Computed values

Formula	Case	Functional	Remark	E_form(q = 0) with respect to the H-passivated site [eV]
O dangling bond (backed by one Si) near the interface of SiO2 on 3C-SiC(001)	3.6 Å into the amorphous SiO2 from interface 1, Fermi level at the VBM of 3C-SiC, against H2 molecules	HISS	one site in one model; not checked against measurements	3.30